First-principles data

Compound; Space group; Case; Theory; Remark; Result
transition state in the aqueous cleavage of the Si-C bond of Si(OH)3-CH2SiH3 (a cluster model of SiC or SiCO) by water; -; "2 further explicit waters, in pure water, direct path with no adduct; at this point: Si-O forms, Si-C breaks and H transfer"; B3LYP-D4/C-PCM; -; "Si-C distance (bond to the leaving group) 2.769 Å; magnitude of the imaginary frequency 271 cm-1; Si-O distance (forming bond) 1.666 Å; angle between the forming bond and the bond to the leaving group 73 degrees"
an isolated pair of neutral Li and Zn atoms; -; lowest electronic state found, classical scattering by the repulsive part of the potential, by centre-of-mass energy; scalar-relativistic CCSD(T); not checked against measurements; "momentum-transfer cross section (at 100 eV) 1.58 Å²; momentum-transfer cross section (at 300 eV) 0.793 Å²; momentum-transfer cross section (at 1000 eV) 0.315 Å²; momentum-transfer cross section (at 3000 eV) 0.122 Å²"
clean ruthenium (0001) surface; -; "reaction C2F3O2* → C2F3O* + O* at a full inhibitor layer of CF3COOH (bound by CF3COOH → C2O2F3* + ½ H2; 6.3 per nm²), in-plane cell area 1.57 nm²"; RPBE//r²SCAN+rVV10; r2SCAN+rVV10 missed its lab check on layers' densities and losses; activation barrier 1.57 eV
diamond cubic silicon; Fd-3m; molybdenum at an interstitial site (Mo_{i}), charge +1, spin 1/2, about C3v symmetry, nucleus: Si with 4 Si at 2.35 to 2.36 Å, 4.52 Å from the atom with the most spin, mean of 3 alike; HSE06 hybrid DFT; "sensitive to the k-mesh; the isotropic part lacks core polarization"; "isotropic ²⁹Si hyperfine coupling a -5.36 MHz; axial ²⁹Si hyperfine coupling b (A∥ = a + 2b) -0.30 MHz"
a-SiO2; -; reaction Si-O + H2S → Si-SH + H-O of one molecule with one Si-O bond, a single 1.64 Å bond, picked for its low product energy, between the attacked Si (bound to 4 O) and the leaving O (bound to 2 Si, bond angle 128°); rev-vdW-DF2 on r²SCAN+rVV10 geometries; "the same calculation in r2SCAN+rVV10 missed its lab check on reaction energies; a learned potential made the glass"; reaction energy (from the free gas and the empty glass, negative if favourable) 0.01 eV
NH substituting for Te in freestanding monolayer 2H-MoTe2; -; -; HSE06 hybrid DFT; "may be a broken-symmetry spin state; such sites, shapes and spins missed their lab check"; net spin moment (charge -1) 1 μB
amorphous indium gallium zinc oxide with an atomic ratio of In:Ga:Zn = 3:1:2; -; "In atom (bonded to 5 O; 3.77 Å from the defect) at interstitial H (charge -1; as H on metal; nearest metals In at 1.8 Å, In at 2.0 Å, In at 2.8 Å, In at 3.0 Å and In at 3.4 Å)"; r2SCAN meta-GGA; "not checked against measurements; a learned potential made the glass; usually not the lowest form at this charge; includes a lasting rearrangement of the glass; without the cell's charged background, about 0.2 eV higher per unit of positive charge; with the core hole its sign may differ"; "initial-state In 1s binding-energy shift (relative to its element's mean in the defect-free film) 0.39 eV; initial-state In 1s binding-energy shift (relative to the same atom without the defect) -0.07 eV"
cubic carbon; Fd-3m; silicon–vacancy pair (Si_{C}–V_{C}), charge-state-specific ground-state geometry; DD-r²SCAN; -; "relaxation volume (charge 0) 3.4 Å³; slope of the formation energy with tensile biaxial strain in the (001) plane (charge 0) -176 meV/%; slope of the formation energy with tensile strain under uniaxial stress along [110] (charge 0, minimum over orientations) -229 meV/%; slope of the formation energy with tensile strain under uniaxial stress along [110] (charge 0, maximum over orientations) 55 meV/%"
RhCl(CO) adsorbed on Si-terminated MnP-type RhSi(011) (axes b < a < c); -; -; rev-vdW-DF2; some starts fell apart, so it may be short-lived; "net Bader charge on the adsorbate -0.76 e; work function change on adsorption (one adsorbate per 1.58 nm²) 0.37 eV; highest harmonic wavenumber of the adsorbate 1981 cm-1"
step with initial state cyclo[CCHCHCHCH]* and final state CHCHCHCHC* on Mo (321); -; -; optB88-vdW//rev-vdW-DF2; not checked against measurements; reaction energy (each species adsorbed separately) -0.32 eV
Mo interstitial in a-HfAl2O5; -; charge state q = 0, lowest-energy site per supercell, averaged over supercells; HSE06 on r²SCAN geometries; "not checked against measurements; a learned potential made the glass; the glass settled further in some cells"; solution energy (against a free Mo atom) -0.86 eV
hexagonal BiIn2; P63/mmc; cell and coordinates from the r²SCAN meta-GGA; HSE06 hybrid DFT; without dispersion, so weakly bound layers or chains may lie too far apart; "ballistic conductance per area (across the (0001) plane) 0.520 ×10¹⁵ S/m²; ballistic conductance per area (across the (10-10) plane) 0.524 ×10¹⁵ S/m²; ballistic conductance per area (across the (11-20) plane) 0.550 ×10¹⁵ S/m²; ballistic conductance per area (across the (10-11) plane) 0.564 ×10¹⁵ S/m²"
a (110) superlattice of rock-salt SrO and BaO; -; 2 and 1 cation planes in turn, stress-free, space group Immm; HSE06 on r²SCAN+rVV10 geometries; not checked against measurements; calculated band gap 3.93 eV
clean copper (111) surface; -; "reaction Hf(NMe2)4 → Hf(NMe2)3* + NMe2* (Hf(NMe2)4 = tetrakis(dimethylamido)hafnium) at a full inhibitor layer of ethanethiol (bound by EtSH → C2H5S* + ½ H2; 6.1 per nm²), less one molecule per cell,, 1.48 nm² surface unit cell, gas-phase pressure of 10 Pa"; transition-state theory on r²SCAN+rVV10; "not checked against measurements; from a constrained structure, not a true saddle; the final products' energy is unknown; with estimated vibrations"; "log10 of the net rate per site in s⁻¹, ignoring competing reactions (150 °C) -27.5; log10 of the net rate per site in s⁻¹, ignoring competing reactions (250 °C) -23.3; log10 of the net rate per site in s⁻¹, ignoring competing reactions (350 °C) -20.4"
amorphous indium gallium zinc oxide with an atomic ratio of In:Ga:Zn = 1:3:6; -; "Zn atom (bonded to 5 O; 3.98 Å from the defect) at interstitial H (charge -1; as a hydroxyl; nearest metals Zn at 2.4 Å, Zn at 2.5 Å, Ga at 2.8 Å, Ga at 2.9 Å and Zn at 2.9 Å)"; r2SCAN meta-GGA; "not checked against measurements; a learned potential made the glass; it may ionize in a larger cell; metals trap two of the electrons, and in HSE06 such forms are almost never as stable as charge +1; without the cell's charged background, about 0.2 eV higher per unit of positive charge; with the core hole its sign may differ"; "initial-state Zn 1s binding-energy shift (relative to its element's mean in the defect-free film) -0.17 eV; initial-state Zn 1s binding-energy shift (relative to the same atom without the defect) 0.01 eV"
pristine (0001) facet of alpha-Al2O3; -; "band of the antisymmetric C-H stretch of CH3 bonded to Si (the higher in wavenumber of 2 such; 3 modes per cell) at the reacting site after the step SiMe3(NMe2) → SiMe3* + NMe2*, 1.4 nm² per periodic cell"; rev-vdW-DF2; "such values missed their lab check in r2SCAN+rVV10; the product may have lower forms"; harmonic wavenumber (intensity-weighted mean) 3066 cm-1
amorphous InGaZnO4 quenched at 270 K/ps; -; "O atom (bonded to 2 In and 1 Zn; 3.63 Å from the defect) at an O vacancy holding one H (charge +1; as H on metal; the missing O was bonded to 2 In and 1 Zn; nearest metals Zn at 1.9 Å, In at 2.1 Å, In at 2.3 Å, Ga at 3.2 Å and Ga at 3.3 Å)"; r2SCAN meta-GGA; "not checked against measurements; a learned potential made the glass; without the cell's charged background, about 0.2 eV higher per unit of positive charge; with the core hole its sign may differ"; "initial-state O 1s binding-energy shift (relative to its element's mean in the defect-free film) -0.32 eV; initial-state O 1s binding-energy shift (relative to the same atom without the defect) 0.09 eV"
4H-SiC; P63mc; Cl on C's site, in its lowest form at each charge; DD-r²SCAN; not checked against measurements; "relaxation volume (charge +2, Fermi level at the valence band top) 11.1 Å³; relaxation volume (charge +2, Fermi level at the conduction band bottom) 12.1 Å³; slope of the formation energy with tensile biaxial strain in the (001) plane (charge +2, Fermi level at the valence band top) -377 meV/%; slope of the formation energy with tensile strain under uniaxial stress along [100] (charge +2, Fermi level at the valence band top, minimum over orientations) -157 meV/%; slope of the formation energy with tensile strain under uniaxial stress along [100] (charge +2, Fermi level at the valence band top, maximum over orientations) -137 meV/%"
the second intermediate in the aqueous cleavage of the Si-N bond of Si(OH)3-NHSiH3 (a cluster model of silicon nitride) by OH⁻; -; "3 further explicit waters, etchant at 1 mol/L, associative path; at this point: adduct"; ωB97M-V/SMD//B3LYP-D4; -; "Si-N Wiberg bond order (bond to the leaving group) 0.35; intrinsic atomic orbital charge on the central Si 1.85 e; intrinsic atomic orbital charge on the leaving N -0.94 e"
a-SrTiO3; -; reaction Sr-O + H2O → Sr-OH + H-O of one molecule with one Sr-O bond, at one 2.41 Å bond picked for a low product, with the attacked Sr bonded to 7 O, and the leaving O to 1 Ti and 3 Sr at angles of 98°, 112° and 116° to the bond; r²SCAN on r²SCAN+rVV10 geometries; "not checked against measurements; a learned potential made the glass; other bonds change too; the search is unsure in glasses with a metal"; energy of the molecule beside the bond before it reacts (relative to the free gas and the empty glass) -0.98 eV
fifth transition state in the aqueous cleavage of the Si-N bond of Si(NH2)3-NHSiF3 (a cluster model of silicon nitride) by water (helped by H3PO4); -; "3 further explicit waters, etchant at 1 mol/L, associative path; at this point: H transfer"; ωB97M-V/SMD//B3LYP-D4; -; "Si-N Wiberg bond order (bond to the leaving group) 0.40; intrinsic atomic orbital charge on the central Si 1.75 e; intrinsic atomic orbital charge on the leaving N -1.00 e"
dissociative ionization of gaseous TiCl(NH2)3 by electron impact to give TiCl(NH2)2 + NH2⁺ + 2 e⁻; -; -; PBE0-D3(BJ)//ωB97X-D3(BJ); not checked against measurements; thermochemical threshold energy at 0 K 14.55 eV
a-Si4O5N2; -; one Kr atom, transition state at the bottleneck of one cell, in a ring of 6 Si, 1 N and 5 O atoms, centered 1.96 Å from the nearest atom of the unperturbed glass, shortest contact Kr–O 2.61 Å; r²SCAN+rVV10; a learned potential made the glass; "Bader charge of Kr 0.01 e; largest displacement of an atom of the glass 0.68 Å; strain energy of the glass 1.20 eV"
MgO; Fm-3m; interstitial H, charge 0, spin 1/2, about Td symmetry, nucleus: Mg with 1 H at 1.87 Å and 6 O at 2.08 to 2.19 Å, 1.87 Å from the atom with the most spin, mean of 4 alike; HSE06 hybrid DFT; "this charge is never the stable one; the isotropic part lacks core polarization"; "principal ²⁵Mg hyperfine value (smallest in size) 0.53 MHz; principal ²⁵Mg hyperfine value (middle in size) 2.71 MHz; principal ²⁵Mg hyperfine value (largest in size) 2.71 MHz"
gaseous SnCl(NMe2)2⁻; -; singlet, anion of: chlorobis(dimethylamido)tin; ωB97X-D3(BJ); -; "Sn-Cl distance 2.528 Å; Sn-N distance (center to ligand) 2.108 Å; smallest Cl-Sn-N angle 94 degrees; largest Cl-Sn-N angle 96 degrees; N-Sn-N angle 95 degrees"
amorphous ternary oxide containing gallium and zinc in a mole ratio of 1 to 5; -; "Zn atom (bonded to 4 O; 3.03 Å from the defect) (the higher in shift of 2 such) at an O vacancy holding two H (charge 0; as two H on metals; the missing O was bonded to 2 Ga and 1 Zn; nearest metals Ga at 1.7 Å, Zn at 1.9 Å, Ga at 2.9 Å, Zn at 3.4 Å and Zn at 3.6 Å)"; r2SCAN meta-GGA; "not checked against measurements; a learned potential made the glass; includes a lasting rearrangement of the glass; with the core hole its sign may differ"; "initial-state Zn 1s binding-energy shift (relative to its element's mean in the defect-free film) -0.04 eV; initial-state Zn 1s binding-energy shift (relative to the same atom without the defect) -0.04 eV"
HfO2/SiO2/Si(110); -; "Si atom (bonded to 4 O at 1.60 to 1.63 Å; 1.4 Å into the amorphous SiO2 from the Si/SiO2 interface at the channel's upper face) in a stack"; HSE06 hybrid DFT; one small model of the interface; intrinsic-atomic-orbital (IAO) charge of Si (ground state) 1.79 e
the gas-phase ion-pair formation e⁻ + TeCl(NMe2) → TeCl⁻ + NMe2⁺ + e⁻; -; -; ωB97M-V//ωB97X-D3(BJ); "not checked against measurements; a ground state's spin is unsure; the ion is taken intact, though it has a lower isomer"; thermochemical threshold energy at 0 K 8.44 eV
β-Si3N4; P63/m; P on N's site, on the N site with 3 Si neighbours at a mean 1.73 Å, net spin 0 μB at charge +2 and 1 μB at charge +1; HISS + one-dimensional multiphonon theory with HSE06 coupling; "one charge is never the lowest (negative U); other routes probably dominate; depends on where the coupling is taken; such values missed their lab check badly, and real capture can be far faster"; direct multiphonon capture cross-section at 300 K (electron capture at charge +2) 1.2e-21 cm²
amorphous ternary oxide containing indium and zinc in a mole ratio of 1 to 2; -; "O atom (neighbours In at 2.04 Å (which has 4 O), Zn at 2.05 Å (5 O), Zn at 2.06 Å (4 O), In at 2.20 Å (4 O); 2.32 Å from the defect) at an O vacancy holding one H (charge +1; as H on metal; the missing O was bonded to 4 In; nearest metals In at 1.9 Å, In at 2.2 Å, In at 2.5 Å, Zn at 2.9 Å and In at 2.9 Å)"; LAK ΔSCF on r²SCAN geometries; "not checked against measurements; a learned potential made the glass; without the cell's charged background, about 0.2 eV higher per unit of positive charge"; core-level O 1s binding-energy shift (relative to its element's mean in the defect-free film) 0.38 eV
gas-phase dissociative electron attachment e⁻ + triaz → (CH3)2CHNNNC(CH3)2 + H⁻; -; parent molecule: the neutral radical of the 1,3-diisopropyltriazenido ligand; r²SCAN-D4//ωB97X-D3(BJ); not checked against measurements; thermochemical threshold energy at 0 K 1.10 eV
gaseous CF3CH2OH; -; name: 2,2,2-trifluoroethanol; ωB97X-D3(BJ); -; "Hirshfeld charge on the OH group -0.04 e; Hirshfeld charge on the CH2 group 0.10 e; Hirshfeld charge on the C atom that bears no H 0.20 e; Hirshfeld charge on each F atom -0.08 e"